First-principles data

Crystal, Symmetry, Functional, Imaginary part of the interband dielectric function at 3 eV, Imaginary part of the interband dielectric function at 5 eV
HfNb2Al2, No. 127, r2SCAN meta-GGA, 16, 10
MgNi7P2, No. 139, r2SCAN meta-GGA, 11, 5.5